Formula, Space group, Case, Theory, Result
Fe₃Sn, -, "thin (101̄0)-oriented layer, approx. thickness 9 Å, Ge instead of the outermost Sn", DFT (PBEsol), mean nearest-neighbor separation 2.410 Å; thickness excluding van der Waals radii 7.344 Å; nearest-neighbour separation between a substitutional atom and the host film 2.501 Å
(110) Au₄Si surface, #20, slab thickness = 14.0 Å, r2SCAN meta-GGA, mean nearest-neighbor separation 2.470 Å; film thickness (nucleus to nucleus) 12.85 Å; shortest interatomic distance 2.380 Å
(112̄0) Cd₂S₂SeSn surface, #156, slab thickness = 5.9 Å, r2SCAN meta-GGA, mean nearest-neighbor separation 2.620 Å; film thickness (nucleus to nucleus) 4.315 Å; shortest interatomic distance 2.522 Å
GaSi₂Y₂, -, "thin (100)-oriented layer, film thickness ~8 Å, plane indexed on the ordered lattice, Lu replacing the outermost Y atoms", DFT (PBEsol), mean nearest-neighbor separation 2.665 Å; thickness excluding van der Waals radii 6.348 Å; nearest-neighbour separation between a substitutional atom and the host film 2.850 Å
(112̄0) CaCu₂P₂Sr surface, #164, slab thickness = 4.0 Å, r2SCAN meta-GGA, mean nearest-neighbor separation 2.422 Å; film thickness (nucleus to nucleus) 2.205 Å; shortest interatomic distance 2.195 Å
Pb3SeTe2, Pmmn, "(010) surface, 9.5 Å film", HSE06 hybrid DFT, mean nearest-neighbor separation 3.041 Å; film thickness (nucleus to nucleus) 6.443 Å; shortest interatomic distance 2.928 Å
(100) AsAuTe surface, #12, slab thickness = 11.5 Å, r2SCAN meta-GGA, mean nearest-neighbor separation 2.523 Å; film thickness (nucleus to nucleus) 10.36 Å; shortest interatomic distance 2.439 Å
BaZnOS, Pca21, "(100) surface, 12.5 Å film", HSE06 hybrid DFT, mean nearest-neighbor separation 2.193 Å; film thickness (nucleus to nucleus) 10.15 Å; shortest interatomic distance 1.872 Å
Zr2Sn, P4/nmm, "(100) surface, 4.1 Å film", r2SCAN meta-GGA, mean nearest-neighbor separation 2.906 Å; film thickness (nucleus to nucleus) 2.488 Å; shortest interatomic distance 2.884 Å
Ca6O5F, C2/m, "(010) surface, 5.1 Å film", r2SCAN meta-GGA, mean nearest-neighbor separation 2.349 Å; film thickness (nucleus to nucleus) 3.494 Å; shortest interatomic distance 2.303 Å
(010) Co₆FeGa₃ surface, #11, slab thickness = 6.0 Å, r2SCAN meta-GGA, mean nearest-neighbor separation 2.407 Å; film thickness (nucleus to nucleus) 4.461 Å; shortest interatomic distance 2.366 Å
(010) CdSe₃Te₂Zn₄ surface, #44, slab thickness = 4.2 Å, DFT (PBEsol), mean nearest-neighbor separation 2.443 Å; film thickness (nucleus to nucleus) 3.249 Å; shortest interatomic distance 2.360 Å